Computed values

diamond-cubic Ge (space group Fd-3m, #227), (Sn_Ge–N_Ge) defect complex, minimum-energy configuration at every charge state | HSE06 | E_f(strained) − E_f(unstrained) for q = -1 at E_F = E_VBM, hydrostatic ΔV/V_0 = -1.5%: -73 meV | E_f(strained) − E_f(unstrained) for q = -1 at E_F = E_VBM, hydrostatic ΔV/V_0 = +1.5%: 63 meV | formation energy relative to the unstrained crystal at +2% biaxial strain in the (001) plane, most stable orientation, defect charge -1, Fermi energy at the valence band edge: -153 meV | strain-induced shift in formation energy for the lowest-energy defect orientation, uniaxial stress along [110], -1% strain, q = -1, E_F = E_VBM: -170 meV | strain-induced shift in formation energy for the lowest-energy defect orientation, uniaxial stress along [110], +1% strain, q = -1, E_F = E_VBM: -101 meV
beta-Ga2O3 (space group C2/m, #12), (Fe_Ga–C_O) defect complex, minimum-energy configuration at every charge state | HSE06 (remark: the supercell may bias an open shell's anisotropy; not checked against measurements) | E_f(strained) − E_f(unstrained) for q = -1 at E_F = E_VBM, hydrostatic ΔV/V_0 = -1.5%: 121 meV | E_f(strained) − E_f(unstrained) for q = -1 at E_F = E_VBM, hydrostatic ΔV/V_0 = +1.5%: -120 meV | strain-induced shift in formation energy under -2% in-plane biaxial strain on (001), q = -1, E_F = E_VBM: 318 meV | strain-induced shift in formation energy under +2% in-plane biaxial strain on (001), q = -1, E_F = E_VBM: -453 meV | change in defect formation energy at -1% strain under uniaxial stress along [100], charge state -1, Fermi level at the VBM: 43 meV | change in defect formation energy at +1% strain under uniaxial stress along [100], charge state -1, Fermi level at the VBM: -45 meV
3C-SiC, Au_Si center, minimum-energy configuration at every charge state | HSE06 (remark: the spin is unsure; not checked against measurements) | E_f(strained) − E_f(unstrained) for q = -1 at E_F = E_VBM, hydrostatic ΔV/V_0 = -1.5%: 202 meV | E_f(strained) − E_f(unstrained) for q = -1 at E_F = E_VBM, hydrostatic ΔV/V_0 = +1.5%: -197 meV | formation energy relative to the unstrained crystal at -2% biaxial strain in the (001) plane, most stable orientation, defect charge -1, Fermi energy at the valence band edge: 119 meV | formation energy relative to the unstrained crystal at +2% biaxial strain in the (001) plane, most stable orientation, defect charge -1, Fermi energy at the valence band edge: -587 meV | strain-induced shift in formation energy for the lowest-energy defect orientation, uniaxial stress along [110], -1% strain, q = -1, E_F = E_VBM: -9 meV
ordered Hf0.5Zr0.5O2 (space group Pc, #7), (Sc_Hf–Sc_Hf) defect complex, chemically ordered alloy, most stable configuration at every charge state | HSE06 (remark: not checked against measurements) | ΔE_f (q = 0) at a hydrostatic volume change ΔV/V_0 = -1.5%: 68 meV | ΔE_f (q = 0) at a hydrostatic volume change ΔV/V_0 = +1.5%: -74 meV | E_form(ε_biax = -2%) − E_form(ε_biax = 0), (001) plane, q = 0: -36 meV | E_form(ε_biax = +2%) − E_form(ε_biax = 0), (001) plane, q = 0: -17 meV | formation energy change ΔE_form of the defect in charge state 0 (uniaxial stress ∥ [100], -1% strain): -53 meV | formation energy change ΔE_form of the defect in charge state 0 (uniaxial stress ∥ [100], +1% strain): 45 meV
m-HfO2, (Ti_Hf–Ca_Hf) defect complex, minimum-energy configuration at every charge state | HSE06 (remark: not checked against measurements) | E_f(strained) − E_f(unstrained) for q = -2 at E_F = E_VBM, hydrostatic ΔV/V_0 = -1.5%: 115 meV | E_f(strained) − E_f(unstrained) for q = -2 at E_F = E_VBM, hydrostatic ΔV/V_0 = +1.5%: -98 meV | strain-induced shift in formation energy under -2% in-plane biaxial strain on (001), q = -2, E_F = E_VBM: 211 meV | strain-induced shift in formation energy under +2% in-plane biaxial strain on (001), q = -2, E_F = E_VBM: -184 meV | change in defect formation energy at -1% strain under uniaxial stress along [100], charge state -2, Fermi level at the VBM: 104 meV | change in defect formation energy at +1% strain under uniaxial stress along [100], charge state -2, Fermi level at the VBM: -105 meV
α-Al2O3 (space group R-3c, #167), (Mg_Al–C_Al) defect complex, minimum-energy configuration at every charge state | HSE06 (remark: the supercell may bias an open shell's anisotropy; not checked against measurements) | E_f(strained) − E_f(unstrained) for q = +1 at E_F = E_VBM, hydrostatic ΔV/V_0 = -1.5%: 161 meV | E_f(strained) − E_f(unstrained) for q = +1 at E_F = E_VBM, hydrostatic ΔV/V_0 = +1.5%: -171 meV | strain-induced shift in formation energy under -2% in-plane biaxial strain on (001), q = +1, E_F = E_VBM: 112 meV | strain-induced shift in formation energy under +2% in-plane biaxial strain on (001), q = +1, E_F = E_VBM: -17 meV | strain-induced shift in formation energy for the lowest-energy defect orientation, uniaxial stress along [100], -1% strain, q = +1, E_F = E_VBM: 5 meV | strain-induced shift in formation energy for the lowest-energy defect orientation, uniaxial stress along [100], +1% strain, q = +1, E_F = E_VBM: -17 meV
HfSiO4 (space group I41/amd), B on Si's site next to Y on Hf's site, in its lowest form at each charge | HSE06 (remark: not checked against measurements) | ΔE_f (q = 0) at a hydrostatic volume change ΔV/V_0 = -1.5%: 116 meV | ΔE_f (q = 0) at a hydrostatic volume change ΔV/V_0 = +1.5%: -130 meV | E_form(ε_biax = -2%) − E_form(ε_biax = 0), (001) plane, q = 0: 114 meV | E_form(ε_biax = +2%) − E_form(ε_biax = 0), (001) plane, q = 0: -226 meV | formation energy at -1% strain under [100] uniaxial stress relative to the unstrained crystal, charge state 0, energetically most favourable orientation: 6 meV | formation energy at +1% strain under [100] uniaxial stress relative to the unstrained crystal, charge state 0, energetically most favourable orientation: -88 meV
cubic Y2O3 (space group Ia-3, #206), (Zr_Y–Ge_Y) defect complex, minimum-energy configuration at every charge state | HSE06 (remark: the supercell may bias an open shell's anisotropy; not checked against measurements) | E_f(strained) − E_f(unstrained) for q = -1 at E_F = E_VBM, hydrostatic ΔV/V_0 = -1.5%: 15 meV | E_f(strained) − E_f(unstrained) for q = -1 at E_F = E_VBM, hydrostatic ΔV/V_0 = +1.5%: -23 meV | formation energy relative to the unstrained crystal at -2% biaxial strain in the (001) plane, most stable orientation, defect charge -1, Fermi energy at the valence band edge: -132 meV | formation energy relative to the unstrained crystal at +2% biaxial strain in the (001) plane, most stable orientation, defect charge -1, Fermi energy at the valence band edge: -221 meV | strain-induced shift in formation energy for the lowest-energy defect orientation, uniaxial stress along [110], -1% strain, q = -1, E_F = E_VBM: -68 meV | strain-induced shift in formation energy for the lowest-energy defect orientation, uniaxial stress along [110], +1% strain, q = -1, E_F = E_VBM: -61 meV
tetragonal rutile SnO2, (Sb_Sn–In_Sn) defect complex, minimum-energy configuration at every charge state | HSE06 (remark: not checked against measurements) | ΔE_f (q = 0) at a hydrostatic volume change ΔV/V_0 = -1.5%: 24 meV | ΔE_f (q = 0) at a hydrostatic volume change ΔV/V_0 = +1.5%: -25 meV | E_form(ε_biax = -2%) − E_form(ε_biax = 0), (001) plane, q = 0: 26 meV | E_form(ε_biax = +2%) − E_form(ε_biax = 0), (001) plane, q = 0: -32 meV | formation energy change ΔE_form of the defect in charge state 0 (uniaxial stress ∥ [100], -1% strain): 2 meV | formation energy change ΔE_form of the defect in charge state 0 (uniaxial stress ∥ [100], +1% strain): -3 meV
zinc-blende ZnTe, (v_Zn–v_Te) defect complex, minimum-energy configuration at every charge state | HSE06 (remark: not checked against measurements) | ΔE_f (q = 0) at a hydrostatic volume change ΔV/V_0 = -1.5%: 8 meV | ΔE_f (q = 0) at a hydrostatic volume change ΔV/V_0 = +1.5%: -24 meV | E_f(ε) − E_f(0) for charge state q = 0, biaxial strain ε = -2% in the (001) plane, most favorable orientation: -23 meV | E_f(ε) − E_f(0) for charge state q = 0, biaxial strain ε = +2% in the (001) plane, most favorable orientation: -59 meV | formation energy at -1% strain under [110] uniaxial stress relative to the unstrained crystal, charge state 0, energetically most favourable orientation: -7 meV | formation energy at +1% strain under [110] uniaxial stress relative to the unstrained crystal, charge state 0, energetically most favourable orientation: -18 meV
sphalerite (ZnS), Co_Zn center, minimum-energy configuration at every charge state | HSE06 (remark: not checked against measurements) | ΔE_f (q = 0) at a hydrostatic volume change ΔV/V_0 = -1.5%: -7 meV | ΔE_f (q = 0) at a hydrostatic volume change ΔV/V_0 = +1.5%: 6 meV | E_f(ε) − E_f(0) for charge state q = 0, biaxial strain ε = -2% in the (001) plane, most favorable orientation: -8 meV | E_f(ε) − E_f(0) for charge state q = 0, biaxial strain ε = +2% in the (001) plane, most favorable orientation: 6 meV | formation energy at -1% strain under [110] uniaxial stress relative to the unstrained crystal, charge state 0, energetically most favourable orientation: -2 meV | formation energy at +1% strain under [110] uniaxial stress relative to the unstrained crystal, charge state 0, energetically most favourable orientation: 2 meV
CuAu-I ordered In0.5Ga0.5As, (v_In–Te_As) defect complex, chemically ordered alloy, most stable configuration at every charge state | HSE06 (remark: not checked against measurements) | E_f(strained) − E_f(unstrained) for q = -2 at E_F = E_VBM, hydrostatic ΔV/V_0 = -1.5%: -102 meV | E_f(strained) − E_f(unstrained) for q = -2 at E_F = E_VBM, hydrostatic ΔV/V_0 = +1.5%: 86 meV | strain-induced shift in formation energy under -2% in-plane biaxial strain on (001), q = -2, E_F = E_VBM: -349 meV | strain-induced shift in formation energy under +2% in-plane biaxial strain on (001), q = -2, E_F = E_VBM: 200 meV | ΔE_form (-1% strain, uniaxial stress ∥ [100] of tetragonal cell, q = -2, E_F at VBM, most stable orientation): -162 meV | ΔE_form (+1% strain, uniaxial stress ∥ [100] of tetragonal cell, q = -2, E_F at VBM, most stable orientation): -6 meV
zinc-blende GaAs, Ru_Ga center, minimum-energy configuration at every charge state | HSE06 | ΔE_f (q = 0) at a hydrostatic volume change ΔV/V_0 = -1.5%: -26 meV | ΔE_f (q = 0) at a hydrostatic volume change ΔV/V_0 = +1.5%: 26 meV | E_f(ε) − E_f(0) for charge state q = 0, biaxial strain ε = -2% in the (001) plane, most favorable orientation: -135 meV | E_f(ε) − E_f(0) for charge state q = 0, biaxial strain ε = +2% in the (001) plane, most favorable orientation: -32 meV | formation energy at -1% strain under [110] uniaxial stress relative to the unstrained crystal, charge state 0, energetically most favourable orientation: -28 meV | formation energy at +1% strain under [110] uniaxial stress relative to the unstrained crystal, charge state 0, energetically most favourable orientation: -42 meV
rhombohedral LaAlO3 (space group R-3c, #167), (N_O–Mg_Al) defect complex, minimum-energy configuration at every charge state | HSE06 (remark: rough, as the host's stress is far from linear; not checked against measurements) | E_f(strained) − E_f(unstrained) for q = +2 at E_F = E_VBM, hydrostatic ΔV/V_0 = -1.5%: 336 meV | E_f(strained) − E_f(unstrained) for q = +2 at E_F = E_VBM, hydrostatic ΔV/V_0 = +1.5%: -339 meV | strain-induced shift in formation energy under +2% in-plane biaxial strain on (001), q = +2, E_F = E_VBM: -707 meV | strain-induced shift in formation energy for the lowest-energy defect orientation, uniaxial stress along [100], -1% strain, q = +2, E_F = E_VBM: 221 meV | strain-induced shift in formation energy for the lowest-energy defect orientation, uniaxial stress along [100], +1% strain, q = +2, E_F = E_VBM: -49 meV
CaF2 (space group Fm-3m), La on Ca's site next to O on F's site, in its lowest form at each charge | HSE06 (remark: not checked against measurements) | ΔE_f (q = 0) at a hydrostatic volume change ΔV/V_0 = -1.5%: 83 meV | ΔE_f (q = 0) at a hydrostatic volume change ΔV/V_0 = +1.5%: -79 meV | E_f(ε) − E_f(0) for charge state q = 0, biaxial strain ε = -2% in the (001) plane, most favorable orientation: 171 meV | E_f(ε) − E_f(0) for charge state q = 0, biaxial strain ε = +2% in the (001) plane, most favorable orientation: -148 meV | formation energy at -1% strain under [110] uniaxial stress relative to the unstrained crystal, charge state 0, energetically most favourable orientation: 22 meV | formation energy at +1% strain under [110] uniaxial stress relative to the unstrained crystal, charge state 0, energetically most favourable orientation: -20 meV
α-quartz SiO2 (space group P3221, #154), (v_Si–Sn_Si) defect complex, minimum-energy configuration at every charge state | HSE06 (remark: depends on the cell's size; not checked against measurements) | ΔE_f (q = 0) at a hydrostatic volume change ΔV/V_0 = -1.5%: -17 meV | E_form(ε_biax = -2%) − E_form(ε_biax = 0), (001) plane, q = 0: 95 meV | formation energy at -1% strain under [100] uniaxial stress relative to the unstrained crystal, charge state 0, energetically most favourable orientation: -13 meV
wurtzite GaN (space group P63mc, #186), (Mn_Ga–Mg_Ga) defect complex, minimum-energy configuration at every charge state | HSE06 (remark: not checked against measurements) | E_f(strained) − E_f(unstrained) for q = +1 at E_F = E_VBM, hydrostatic ΔV/V_0 = -1.5%: 23 meV | E_f(strained) − E_f(unstrained) for q = +1 at E_F = E_VBM, hydrostatic ΔV/V_0 = +1.5%: -26 meV | strain-induced shift in formation energy under -2% in-plane biaxial strain on (001), q = +1, E_F = E_VBM: 116 meV | strain-induced shift in formation energy under +2% in-plane biaxial strain on (001), q = +1, E_F = E_VBM: -27 meV | strain-induced shift in formation energy for the lowest-energy defect orientation, uniaxial stress along [100], -1% strain, q = +1, E_F = E_VBM: 58 meV | strain-induced shift in formation energy for the lowest-energy defect orientation, uniaxial stress along [100], +1% strain, q = +1, E_F = E_VBM: 10 meV
wurtzite ZnO (space group P63mc), Pb on Zn's site, in its lowest form at each charge | HSE06 (remark: not checked against measurements) | ΔE_f (q = 0) at a hydrostatic volume change ΔV/V_0 = -1.5%: 191 meV | ΔE_f (q = 0) at a hydrostatic volume change ΔV/V_0 = +1.5%: -186 meV | E_form(ε_biax = -2%) − E_form(ε_biax = 0), (001) plane, q = 0: 219 meV | E_form(ε_biax = +2%) − E_form(ε_biax = 0), (001) plane, q = 0: -261 meV | formation energy change ΔE_form of the defect in charge state 0 (uniaxial stress ∥ [100], -1% strain): 32 meV | formation energy change ΔE_form of the defect in charge state 0 (uniaxial stress ∥ [100], +1% strain): -36 meV
zinc-blende GaP (space group F-43m, #216), (v_P–Cd_Ga) defect complex, minimum-energy configuration at every charge state | HSE06 (remark: not checked against measurements) | ΔE_f (q = 0) at a hydrostatic volume change ΔV/V_0 = -1.5%: -83 meV | ΔE_f (q = 0) at a hydrostatic volume change ΔV/V_0 = +1.5%: 63 meV | E_f(ε) − E_f(0) for charge state q = 0, biaxial strain ε = -2% in the (001) plane, most favorable orientation: -165 meV | E_f(ε) − E_f(0) for charge state q = 0, biaxial strain ε = +2% in the (001) plane, most favorable orientation: 59 meV | formation energy at -1% strain under [110] uniaxial stress relative to the unstrained crystal, charge state 0, energetically most favourable orientation: -59 meV | formation energy at +1% strain under [110] uniaxial stress relative to the unstrained crystal, charge state 0, energetically most favourable orientation: -7 meV
cubic diamond (C), (Sn_C–Al_C) defect complex, minimum-energy configuration at every charge state | HSE06 | ΔE_f (q = 0) at a hydrostatic volume change ΔV/V_0 = -1.5%: 1055 meV | ΔE_f (q = 0) at a hydrostatic volume change ΔV/V_0 = +1.5%: -1032 meV | E_f(ε) − E_f(0) for charge state q = 0, biaxial strain ε = -2% in the (001) plane, most favorable orientation: 2268 meV | E_f(ε) − E_f(0) for charge state q = 0, biaxial strain ε = +2% in the (001) plane, most favorable orientation: -2536 meV | formation energy at -1% strain under [110] uniaxial stress relative to the unstrained crystal, charge state 0, energetically most favourable orientation: 442 meV | formation energy at +1% strain under [110] uniaxial stress relative to the unstrained crystal, charge state 0, energetically most favourable orientation: -661 meV
cubic AlAs, (v_As–Te_As) defect complex, minimum-energy configuration at every charge state | HSE06 (remark: the pair may not be bound; not checked against measurements) | E_f(strained) − E_f(unstrained) for q = +2 at E_F = E_VBM, hydrostatic ΔV/V_0 = -1.5%: 18 meV | E_f(strained) − E_f(unstrained) for q = +2 at E_F = E_VBM, hydrostatic ΔV/V_0 = +1.5%: -32 meV | formation energy relative to the unstrained crystal at -2% biaxial strain in the (001) plane, most stable orientation, defect charge +2, Fermi energy at the valence band edge: 58 meV | formation energy relative to the unstrained crystal at +2% biaxial strain in the (001) plane, most stable orientation, defect charge +2, Fermi energy at the valence band edge: 134 meV | strain-induced shift in formation energy for the lowest-energy defect orientation, uniaxial stress along [110], -1% strain, q = +2, E_F = E_VBM: 65 meV | strain-induced shift in formation energy for the lowest-energy defect orientation, uniaxial stress along [110], +1% strain, q = +2, E_F = E_VBM: 26 meV
cubic Sc2O3 (space group Ia-3), N on O's site next to a vacancy of Sc, in its lowest form at each charge | HSE06 (remark: not checked against measurements) | E_f(strained) − E_f(unstrained) for q = +2 at E_F = E_VBM, hydrostatic ΔV/V_0 = -1.5%: 68 meV | E_f(strained) − E_f(unstrained) for q = +2 at E_F = E_VBM, hydrostatic ΔV/V_0 = +1.5%: -87 meV | formation energy relative to the unstrained crystal at -2% biaxial strain in the (001) plane, most stable orientation, defect charge +2, Fermi energy at the valence band edge: 144 meV | formation energy relative to the unstrained crystal at +2% biaxial strain in the (001) plane, most stable orientation, defect charge +2, Fermi energy at the valence band edge: -35 meV | strain-induced shift in formation energy for the lowest-energy defect orientation, uniaxial stress along [110], -1% strain, q = +2, E_F = E_VBM: 8 meV | strain-induced shift in formation energy for the lowest-energy defect orientation, uniaxial stress along [110], +1% strain, q = +2, E_F = E_VBM: -21 meV
β-Si3N4, (C_Si–C_N) defect complex, minimum-energy configuration at every charge state | HSE06 (remark: not checked against measurements) | E_f(strained) − E_f(unstrained) for q = -1 at E_F = E_VBM, hydrostatic ΔV/V_0 = -1.5%: -42 meV | E_f(strained) − E_f(unstrained) for q = -1 at E_F = E_VBM, hydrostatic ΔV/V_0 = +1.5%: 31 meV | strain-induced shift in formation energy under -2% in-plane biaxial strain on (001), q = -1, E_F = E_VBM: 100 meV | strain-induced shift in formation energy under +2% in-plane biaxial strain on (001), q = -1, E_F = E_VBM: -207 meV | strain-induced shift in formation energy for the lowest-energy defect orientation, uniaxial stress along [100], -1% strain, q = -1, E_F = E_VBM: -45 meV | strain-induced shift in formation energy for the lowest-energy defect orientation, uniaxial stress along [100], +1% strain, q = -1, E_F = E_VBM: -80 meV
diamond cubic Si (space group Fd-3m), As on Si's site next to Se on Si's site, in its lowest form at each charge | HSE06 | ΔE_f (q = 0) at a hydrostatic volume change ΔV/V_0 = -1.5%: 66 meV | ΔE_f (q = 0) at a hydrostatic volume change ΔV/V_0 = +1.5%: -70 meV | E_f(ε) − E_f(0) for charge state q = 0, biaxial strain ε = -2% in the (001) plane, most favorable orientation: 42 meV | E_f(ε) − E_f(0) for charge state q = 0, biaxial strain ε = +2% in the (001) plane, most favorable orientation: -192 meV | formation energy at -1% strain under [110] uniaxial stress relative to the unstrained crystal, charge state 0, energetically most favourable orientation: -18 meV | formation energy at +1% strain under [110] uniaxial stress relative to the unstrained crystal, charge state 0, energetically most favourable orientation: -67 meV